## Ti2SnO6 in C222
rigid-ion Morse (force field) results
Voigt–Reuss–Hill shear modulus: 12.92 GPa
Hill-averaged Young's modulus: 36.84 GPa

## ZnSiN2 in R3m
PET-OMat-S+D3(BJ) (machine-learned potential) results
Voigt–Reuss–Hill shear modulus: 92.18 GPa
Hill-averaged Young's modulus: 235.2 GPa
C11: 318.8 GPa
C12: 108.6 GPa
C13: 88.33 GPa
C33: 365.9 GPa

## AgCu2Ni in R-3m
MACE-MPA-0 (machine-learned potential) results
Voigt–Reuss–Hill shear modulus: 44.03 GPa
Hill-averaged Young's modulus: 118.0 GPa
C11: 200.1 GPa
C12: 96.81 GPa
C13: 76.86 GPa
C33: 207.7 GPa

## Zn4Se3Te in P3m1
SevenNet-l3i5 (machine-learned potential) results
Voigt–Reuss–Hill shear modulus: 18.46 GPa
Hill-averaged Young's modulus: 49.48 GPa
C11: 75.10 GPa
C12: 42.86 GPa
C13: 32.55 GPa
C33: 99.96 GPa